[rev-vdW-DF2] AbC CbA-stacked ZrSSe/PtSe2 heterobilayer with ZrSSe on top, ordered Se-Zr-S from the bottom, site letters run upward, cations lowercase and anions uppercase, layers constrained to equal in-plane lattice constants (remark: not checked against measurements; sensitive to the choice of valence shells): energy relative to AbC AcB stacking = 76.27 meV per unit cell, interlayer spacing between the facing atomic planes = 3.641 Å
[r2SCAN+rVV10] an antiparallel bilayer of MgBr2 midway between AbC AcB and AbC BaC stacking, sites lettered from the bottom, anions in capitals (remark: not checked against measurements): energy relative to AbC AcB stacking = 10.78 meV per unit cell, interlayer spacing between the facing atomic planes = 3.412 Å
[RPA@PBEsol on r2SCAN+rVV10 geometries] a bilayer of ZrSSe (S-Zr-Se from the bottom) on ZrS2 midway between AbC AcB and AbC BaC stacking, sites lettered from the bottom, anions in capitals, strained to a common lattice (remark: not checked against measurements; sensitive to the layer spacing, which this method didn't relax): energy relative to AbC AcB stacking = 12.05 meV per unit cell
[DFT (LDA)] AbC CbA-stacked SnSSe/SnSe2 heterobilayer with SnSSe on top, ordered S-Sn-Se from the bottom, site letters run upward, cations lowercase and anions uppercase, layers constrained to equal in-plane lattice constants (remark: not checked against measurements): energy relative to AbC AcB stacking = 97.38 meV per unit cell, interlayer spacing between the facing atomic planes = 3.696 Å, electrostatic potential step (vacuum above minus below) = 315.4 mV
[rev-vdW-DF2] a bilayer of SnSSe (S-Sn-Se from the bottom) on ZrSe2 in AbC CbA stacking, sites lettered from the bottom, anions in capitals, strained to a common lattice (remark: not checked against measurements; rough, as the gap is nearly or fully closed; sensitive to the choice of valence shells): energy relative to AbC AcB stacking = 84.27 meV per unit cell, interlayer spacing between the facing atomic planes = 3.599 Å
[rev-vdW-DF2] an antiparallel bilayer of MgCl2 on HfS2 in AbC BaC stacking, sites lettered from the bottom, anions in capitals, strained to a common lattice (remark: not checked against measurements): energy relative to AbC AcB stacking = 7.20 meV per unit cell, interlayer spacing between the facing atomic planes = 3.117 Å, electrostatic potential step (vacuum above minus below) = 74.9 mV, interlayer shear mode of rigid layers = 15.4 cm-1, interlayer breathing mode of rigid layers = 37.7 cm-1
[optB86b-vdW] AbC CbA-stacked PtSSe/ZrS2 heterobilayer with PtSSe on top, ordered Se-Pt-S from the bottom, site letters run upward, cations lowercase and anions uppercase, layers constrained to equal in-plane lattice constants (remark: not checked against measurements; sensitive to the choice of valence shells): energy relative to AbC AcB stacking = 76.43 meV per unit cell, interlayer spacing between the facing atomic planes = 3.556 Å
[r2SCAN+rVV10] a bilayer of SnSSe (S-Sn-Se from the bottom) on ZrS2 with its upper layer shifted 1/6 of the cell's long diagonal from AbC CbA stacking, sites lettered from the bottom, anions in capitals, strained to a common lattice, AbC AcB is at 1/3 (remark: not checked against measurements): energy relative to AbC AcB stacking = 47.34 meV per unit cell, interlayer spacing between the facing atomic planes = 3.385 Å, electrostatic potential step (vacuum above minus below) = 366.3 mV
[optB86b-vdW] an antiparallel bilayer of CdI2-type ZnCl2 on HfS2 in AbC BaC stacking, sites lettered from the bottom, anions in capitals, strained to a common lattice (remark: not checked against measurements): energy relative to AbC AcB stacking = 7.74 meV per unit cell, interlayer spacing between the facing atomic planes = 3.094 Å, electrostatic potential step (vacuum above minus below) = 49.4 mV, interlayer shear mode of rigid layers = 14.0 cm-1, interlayer breathing mode of rigid layers = 33.9 cm-1
[r2SCAN+rVV10] a bilayer of SnSSe (Se-Sn-S from the bottom) on HfSe2 with its upper layer shifted 7/12 of the cell's long diagonal from AbC CbA stacking, sites lettered from the bottom, anions in capitals, strained to a common lattice, AbC AcB is at 1/3 (remark: not checked against measurements): energy relative to AbC AcB stacking = 17.22 meV per unit cell, interlayer spacing between the facing atomic planes = 3.278 Å, electrostatic potential step (vacuum above minus below) = -327.2 mV
[rev-vdW-DF2] two-layer HfSSe on SnS2 heterostructure in the AbC BaC stacking, with S-Hf-Se sequence from the bottom in the top layer, site letters run upward, cations lowercase and anions uppercase, layers constrained to equal in-plane lattice constants (remark: not checked against measurements; sensitive to the choice of valence shells): energy relative to AbC AcB stacking = -12.95 meV per unit cell, interlayer spacing between the facing atomic planes = 2.957 Å
[DFT (LDA)] an antiparallel bilayer of MgCl2 on PtS2 midway between AbC AcB and AbC BaC stacking, sites lettered from the bottom, anions in capitals, strained to a common lattice (remark: not checked against measurements): energy relative to AbC AcB stacking = 12.69 meV per unit cell, interlayer spacing between the facing atomic planes = 3.087 Å, electrostatic potential step (vacuum above minus below) = 176.9 mV